Calculated properties

Task: estimate the ωB97X-D3(BJ) result for gaseous C2HCl3⁺ (doublet, cation of: trichloroethylene).
Answer: smallest carbon-chlorine bond distance 1.637 angstrom, longest C–Cl bond length 1.654 angstrom, length of the C–H bond 1.086 angstrom and internuclear separation R(C–C) 1.408 angstrom